First-principles data

Cd3ZnSTe3 (R3m) | DFT (r2SCAN) | electron effective mass 0.11 electron masses
InCu (P6<sub>3</sub>/mmc, #194), 10 GPa | hybrid DFT (HSE06) (remark: without LO-TO splitting) | highest zone-center phonon 282 cm⁻¹
KBiSSe (R3m, #160) | DFT (LDA) (remark: doubtful: it includes the strain energy of another functional's geometry) | formation energy -0.8 eV per atom
V<sub>3</sub>In (Pm-3n, #223) | DFT (PBEsol) | lowest optical phonon at the zone centre (negative if imaginary) 76.17 cm⁻¹
CoCu<sub>2</sub> (P-62m, #189), with the lattice vectors of CoAl<sub>2</sub> | HISS | theoretical band gap 0.0 eV
VRuPtAu (Pmmm, #47) | MACE-MPA-0 (machine-learned potential) | bulk modulus 234 GPa
Zr<sub>6</sub>AuGa (Pm-3, #200) | BLYP | density of states within about 0.2 eV of the Fermi level 0.977 states/eV per atom
EuMg<sub>6</sub>In<sub>2</sub> (P4/mmm, #123) | PET-OMat-S (machine-learned potential) | formation energy -0.1 eV per atom
Li<sub>3</sub>Sn (Fm-3m, #225), 3 GPa | HSEsol | density of states within about 0.2 eV of the Fermi level 0.259 states/eV per atom | mean Fermi velocity 9.930 10⁵ m/s
ZrVSe<sub>3</sub>Te (P3m1, #156) | SCAN | density of states within about 0.2 eV of the Fermi level 0.327 states/eV per atom | spin polarisation near the Fermi level 71.89 % | largest spin moment on one atom 1.597 μB
chalcopyrite CuGaSe<sub>2</sub> (I-42d, #122) | DFT (PBEsol) | lowest optical phonon at the zone centre (negative if imaginary) 63.23 cm⁻¹ | mean lattice thermal conductivity at 300 K 9.693 W/(m K) | lattice thermal conductivity across the c axis at 300 K 9.481 W/(m K) | mean lattice thermal conductivity at 300 K with a single isotope of each element 9.806 W/(m K)
Cs<sub>2</sub>Ag<sub>2</sub>TiS<sub>4</sub> (C222, #21) | vdW-DF3-opt1 | theoretical smallest direct gap 2.007 eV